ZnAg3 in P63/mmc, (0001) surface, 4.6 Å film by r²SCAN (remark: doubtful) → density of states within about 0.2 eV of the Fermi energy 0.384 states/eV per atom
FeSi (iron monosilicide), slab cut parallel to the (10-10) plane, thickness ≈ 7 Å, Ge substituted for the outermost Si by LDA → density of states within about 0.2 eV of the Fermi energy 1.087 states/eV per atom, spin polarization near the Fermi level -5.59 %, highest spin magnetic moment among all atomic sites 1.037 μB
TiSi2 (titanium disilicide), slab cut parallel to the (001) plane, thickness ≈ 7 Å, Al substituted for the outermost Si by r²SCAN → density of states within about 0.2 eV of the Fermi energy 0.759 states/eV per atom
HfTaNbC3 in I4mm, (110) face, 4.5 Å thin film by r²SCAN → density of states within about 0.2 eV of the Fermi energy 0.367 states/eV per atom